Calculated properties

methylated a-SiO2 (SiOCH model) with 2.8 Si-CH3 and 1.4 OH per nm², reaction C6H15Si* + H2 → C6H16Si + H* at a full inhibitor layer of butyl(dimethylamino)dimethylsilane (bound by SiMe2(nBu)(NMe2) + H* → SiC6H15* + C2H7N; 0.7 per nm²), 1.45 nm² periodic slab model by r2SCAN+rVV10 (remark: one patch of a glass that a learned potential made; the slab may have a lower form) => length of the new H-O bond in the product 0.96 Å
amorphous Si3N4 with 4.3 NH2 and 4.3 NH per nm², reaction N-H* + benzaldehyde → N-(benzaldehyde·H)*, 1.16 nm² cell by r2SCAN+rVV10 (remark: its edge-sharing tetrahedra may be unusually reactive; one patch of a glass that a learned potential made; the slab has a lower form) => length of the new H-O bond in the product 0.98 Å, length of the new C-N bond in the product 1.46 Å
amorphous HfO2 film surface with an areal OH density of 6.7/nm², reaction C4H12NSi* + H2O → C4H13NOSi + H* at a full inhibitor layer of bis(dimethylamino)dimethylsilane (bound by SiMe2(NMe2)2 + H* → SiC4H12N* + C2H7N; 1.7 per nm²), 1.19 nm² periodic slab model by r2SCAN+rVV10 (remark: one patch of a glass that a learned potential made) => length of the new H-O bond in the product 0.96 Å
amorphous Ta2O5 film surface with an areal OH density of 4.7/nm², reaction C2H5O* → C2H4 + O* + H* at a full inhibitor layer of ethanol (bound by EtOH + OH* → C2H5O* + H2O; 4.7 per nm²), 1.27 nm² periodic slab model by r2SCAN+rVV10 (remark: one patch of a glass that a learned potential made; the slab has a lower form) => length of the new H-O bond in the product 0.97 Å
Cu2O(100) with 5.6 bridging OH/nm² (model of native copper oxide), reaction Ru(EtCp)(dmpd) → C14H19Ru* + H* (by C-H scission; Ru(EtCp)(dmpd) = (2,4-dimethylpentadienyl)(ethylcyclopentadienyl)ruthenium), 1.43 nm² periodic slab model by r2SCAN+rVV10 => length of the new H-O bond in the product 0.98 Å, length of the new C-Cu bond in the product 1.87 Å
a-WO3 surface (4.1 OH nm⁻²) representing the native oxide of tungsten, reaction pyridine → C5H4N* + H* (by C-H scission), 1.46 nm² periodic slab model by r2SCAN+rVV10 (remark: one patch of a glass that a learned potential made) => length of the new H-O bond in the product 0.97 Å, length of the new C-W bond in the product 2.10 Å
amorphous Al2O3 with 7.2 OH per nm², reaction MeSO3H → O3SMe* + H* (by O-H scission; MeSO3H = methanesulfonic acid), 1.11 nm² cell by r2SCAN+rVV10 (remark: one patch of a glass that a learned potential made; the slab has a lower form) => length of the new H-O bond in the product 1.03 Å, length of the new O-Al bond in the product 1.84 Å
native oxide of molybdenum, modeled as amorphous MoO3 with 4.1 OH per nm², reaction butanal → C4H7O* + H* (as an enolate), 1.46 nm² periodic slab model by r2SCAN+rVV10 (remark: one patch of a glass that a learned potential made) => length of the new H-O bond in the product 0.98 Å, length of the new O-Mo bond in the product 1.89 Å
hydroxylated monoclinic ZrO2(-111), with 4.5 bridging OH per nm², carrying the product of O-H* + MoO2Cl2 → O-MoO2Cl* + HCl, reaction MoO2Cl* + H2 → (MoO2Cl·H2)* (with its H-H bond parted), 1.33 nm² cell by r2SCAN+rVV10 (remark: a structure isn't fully relaxed; the precursor's own reaction is doubtful) => length of the new H-O bond in the product (shorter of two) 0.96 Å, length of the new H-O bond in the product (longer of two) 0.97 Å
amorphous TiO2 film surface with an areal OH density of 4.1/nm², reaction O-H* + MoO2(acac)2 → O-MoO(OH)(acac)2* (MoO2(acac)2 = bis(acetylacetonato)dioxomolybdenum), 1.46 nm² periodic slab model by r2SCAN+rVV10 (remark: one patch of a glass that a learned potential made) => length of the new H-O bond in the product 0.97 Å, length of the new Mo-O bond in the product 1.92 Å
wurtzite-structure (B4) CoO(0001) with 5.7 bridging OH per nm², standing in for the native oxide of cobalt, reaction pyridine → C5H4N* + H* (by C-H scission), 1.40 nm² periodic slab model by r2SCAN+rVV10 (remark: other bonds change too) => length of the new H-O bond in the product 0.97 Å, length of the new C-Co bond in the product 1.99 Å
amorphous InGaZnO4 film surface with an areal OH density of 6.9/nm², reaction C4H9S* → C4H8 + S* + H* at a full inhibitor layer of butanethiol (bound by BuSH + OH* → C4H9S* + H2O; 5.2 per nm²), 1.16 nm² periodic slab model by r2SCAN+rVV10 (remark: one patch of a glass that a learned potential made; other bonds change too; the slab has a lower form) => length of the new H-O bond in the product 0.96 Å